Calculated properties

formula & space group & functional & remark & Sc2S2O6ClF–Lu2S2O6ClF mixing energy (Pm endmembers as reference) [meV atom⁻¹] \\
\hline
LuScS2O6ClF & No. 6 & r²SCAN & doubtful: the cell and its end members may not have kept one structure & -1.923 \\